First-principles data

[LC-ωPBE-D3(BJ)/SMD//B3LYP-D4] Ge–Ge bond oxidation in GeH(OH)2-GeH3 (a germanium cluster model) by H2O2 in aqueous solution, 3 extra explicit H2O, [etchant] = 1 M, multistep oxidation pathway (remark: this method missed its lab check): Gibbs energy of the reactant complex relative to the separated reactants (25 °C) = 21.9 kJ/mol, Gibbs energy of the intermediate relative to the separated reactants (adduct, 25 °C) = 92.8 kJ/mol, Gibbs energy of the second transition state relative to the separated reactants (Ge-O forms, Ge-Ge breaks and O-O breaks, 25 °C) = 162.3 kJ/mol, Gibbs energy of the product complex relative to the separated reactants (25 °C) = -356.6 kJ/mol
[ωB97M-V/C-PCM//B3LYP-D4] the aqueous cleavage of the Si-O bond of Si(OH)3-OSi(OH)3 (a cluster model of SiO2) by acid hydrolysis with H3O⁺, 3 further explicit waters, etchant at 1 mol/L, associative path (remark: this method missed its lab check; probably too high, as the hydronium must stay beside the bond): Gibbs energy of the reactant complex relative to the separated reactants (25 °C) = 24.4 kJ/mol, Gibbs energy of the first transition state relative to the separated reactants (Si-O forms and H transfer, 25 °C) = 84.6 kJ/mol, Gibbs energy of the intermediate relative to the separated reactants (adduct, 25 °C) = 78.5 kJ/mol, Gibbs energy of the second transition state relative to the separated reactants (Si-O breaks and H transfer, 25 °C) = 87.2 kJ/mol, Gibbs energy of the product complex relative to the separated reactants (25 °C) = 50.5 kJ/mol
[PBE0-D3(BJ)/SMD//B3LYP-D4] hydrolytic scission of the Si–O linkage of SiF3-OSi(NH2)3, a molecular model of silicon oxynitride, facilitated by H3PO4 in aqueous medium, 3 additional explicit water molecules, 1 M etchant, associative mechanism (remark: this method missed its lab check): Gibbs energy of the reactant complex relative to the separated reactants (25 °C) = -0.3 kJ/mol, Gibbs energy of the first intermediate relative to the separated reactants (adduct, 25 °C) = -18.2 kJ/mol, Gibbs energy of the second transition state relative to the separated reactants (Si-O forms, 25 °C) = 1.2 kJ/mol, Gibbs energy of the second intermediate relative to the separated reactants (adduct, 25 °C) = -23.7 kJ/mol, Gibbs energy of the third intermediate relative to the separated reactants (adduct, 25 °C) = -23.7 kJ/mol, Gibbs energy of the fourth intermediate relative to the separated reactants (adduct, 25 °C) = 0.7 kJ/mol
[PBE0-D3(BJ)/SMD//B3LYP-D4] H3PO4-assisted hydrolysis of the Si–O bond in the SiO2 cluster model Si(OSiH3)2Cl-OSiH3 in aqueous solution, 3 additional explicit water molecules, 1 M etchant, associative mechanism (remark: this method missed its lab check): Gibbs energy of the reactant complex relative to the separated reactants (25 °C) = 29.6 kJ/mol, Gibbs energy of the first transition state relative to the separated reactants (Si-O forms, 25 °C) = 55.6 kJ/mol, Gibbs energy of the second transition state relative to the separated reactants (H transfer, 25 °C) = 76.3 kJ/mol, Gibbs energy of the second intermediate relative to the separated reactants (adduct, 25 °C) = 61.9 kJ/mol, Gibbs energy of the third intermediate relative to the separated reactants (adduct, 25 °C) = 54.8 kJ/mol, Gibbs energy of the product complex relative to the separated reactants (25 °C) = 39.5 kJ/mol
[LC-ωPBE-D3(BJ)/SMD//B3LYP-D4] the aqueous oxidation of the Si-Ge bond of Si(OSiH3)(GeH3)2-GeH3 (a cluster model of SiGe under its native oxide) by peracetic acid, 3 further explicit waters, etchant at 1 mol/L, one-step oxidation (remark: this method missed its lab check): Gibbs energy of the reactant complex relative to the separated reactants (25 °C) = 21.7 kJ/mol, Gibbs energy of the transition state relative to the separated reactants (Si-O forms, Ge-O forms, Si-Ge breaks, O-O breaks and H transfer, 25 °C) = 117.8 kJ/mol, Gibbs energy of the product complex relative to the separated reactants (25 °C) = -426.2 kJ/mol
[r2SCAN-D4/SMD//B3LYP-D4] aqueous oxidation of the Si-B bond of SiH2(OH)-BH3⁻ (a cluster model of boron-doped silicon) by HO2⁻, etchant conc. 1 M, single-step oxidation, 3 added explicit H₂O (remark: this method missed its lab check; continuum solvation is poor at so high a charge): Gibbs energy of the reactant complex relative to the separated reactants (25 °C) = 11.3 kJ/mol, Gibbs energy of the transition state relative to the separated reactants (Si-O forms, B-O forms, Si-B breaks, O-O breaks and H transfer, 25 °C) = 45.7 kJ/mol, Gibbs energy of the product complex relative to the separated reactants (25 °C) = -466.9 kJ/mol
[ωB97M-V/C-PCM//B3LYP-D4] aqueous oxidation of the Si-Si bond of Si(SiH3)(OH)2-SiH3 (a cluster model of silicon) by H2O2 with F⁻, +3 explicit H2O, [preassociated etchant] = 1 M, stepwise oxidation (remark: this method missed its lab check): Gibbs energy of the reactant complex relative to the separated reactants (25 °C) = 3.6 kJ/mol, Gibbs energy of the intermediate relative to the separated reactants (adduct, 25 °C) = 47.7 kJ/mol, Gibbs energy of the second transition state relative to the separated reactants (Si-O forms, Si-Si breaks, O-O breaks and 2 H transfers, 25 °C) = 47.6 kJ/mol, Gibbs energy of the product complex relative to the separated reactants (25 °C) = -544.7 kJ/mol
[r2SCAN-D4/SMD//B3LYP-D4] Si–Si bond breaking by HF attack on Si(OH)F2-SiH3 in water (cluster model for Si), 3 additional explicit water molecules, 1 M etchant, associative mechanism (remark: this method missed its lab check): Gibbs energy of the reactant complex relative to the separated reactants (25 °C) = 16.1 kJ/mol, Gibbs energy of the first transition state relative to the separated reactants (Si-F forms and 2 H transfers, 25 °C) = 27.6 kJ/mol, Gibbs energy of the first intermediate relative to the separated reactants (adduct, 25 °C) = 11.3 kJ/mol, Gibbs energy of the second transition state relative to the separated reactants (Si-Si breaks, 25 °C) = 87.9 kJ/mol, Gibbs energy of the second intermediate relative to the separated reactants (with the bond broken and a new group on the center, 25 °C) = 61.3 kJ/mol, Gibbs energy of the third transition state relative to the separated reactants (3 H transfers, 25 °C) = 60.0 kJ/mol
[r2SCAN-D4/SMD//B3LYP-D4] the aqueous cleavage of the Si-N bond of SiF3-N(SiH3)2 (a cluster model of silicon nitride) by H2SO4, 3 further explicit waters, etchant at 1 mol/L, its parts already together, associative path (remark: this method missed its lab check): Gibbs energy of the reactant complex relative to the separated reactants (25 °C) = 32.7 kJ/mol, Gibbs energy of the first intermediate relative to the separated reactants (adduct, 25 °C) = 35.3 kJ/mol, Gibbs energy of the second transition state relative to the separated reactants (H transfer, 25 °C) = 41.6 kJ/mol, Gibbs energy of the second intermediate relative to the separated reactants (adduct, 25 °C) = 35.4 kJ/mol, Gibbs energy of the third intermediate relative to the separated reactants (adduct, 25 °C) = 22.7 kJ/mol, Gibbs energy of the fourth transition state relative to the separated reactants (Si-O forms and H transfer, 25 °C) = 45.0 kJ/mol
[LC-ωPBE-D3(BJ)/SMD//B3LYP-D4] the aqueous cleavage of the Si-Cl bond of SiCl(OH)2-Cl by acid hydrolysis with H3O⁺, 3 further explicit waters, etchant at 1 mol/L, associative path (remark: this method missed its lab check; probably too high, as the hydronium must stay beside the bond): Gibbs energy of the reactant complex relative to the separated reactants (25 °C) = 34.0 kJ/mol, Gibbs energy of the first transition state relative to the separated reactants (Si-O forms, 25 °C) = 71.1 kJ/mol, Gibbs energy of the intermediate relative to the separated reactants (adduct, 25 °C) = 60.4 kJ/mol, Gibbs energy of the second transition state relative to the separated reactants (Si-Cl breaks and H transfer, 25 °C) = 63.1 kJ/mol, Gibbs energy of the product complex relative to the separated reactants (25 °C) = 33.5 kJ/mol
[PBE0-D3(BJ)/SMD//B3LYP-D4] aqueous Ge–H oxidation of GeH3-H with peracetic acid as the oxidant, etchant conc. 1 M, single-step oxidation, 3 added explicit H₂O (remark: this method missed its lab check): Gibbs energy of the reactant complex relative to the separated reactants (25 °C) = 20.4 kJ/mol, Gibbs energy of the transition state relative to the separated reactants (Ge-O forms, H-O forms, Ge-H breaks and O-O breaks, 25 °C) = 105.0 kJ/mol, Gibbs energy of the product complex relative to the separated reactants (25 °C) = -339.9 kJ/mol
[LC-ωPBE-D3(BJ)/SMD//B3LYP-D4] aqueous cleavage of the Si-Si bond of Si(OSiH3)(SiH3)2-SiH3 (a cluster model of silicon under its native oxide) by F⁻, 3 additional explicit water molecules, 1 M etchant, associative mechanism (remark: this method missed its lab check): Gibbs energy of the reactant complex relative to the separated reactants (25 °C) = 31.9 kJ/mol, Gibbs energy of the first transition state relative to the separated reactants (Si-F forms, 25 °C) = 61.8 kJ/mol, Gibbs energy of the first intermediate relative to the separated reactants (adduct, 25 °C) = 45.2 kJ/mol, Gibbs energy of the second intermediate relative to the separated reactants (with the bond broken and a new group on the center, 25 °C) = 88.3 kJ/mol, Gibbs energy of the third transition state relative to the separated reactants (2 H transfers, 25 °C) = 108.9 kJ/mol, Gibbs energy of the product complex relative to the separated reactants (25 °C) = -39.2 kJ/mol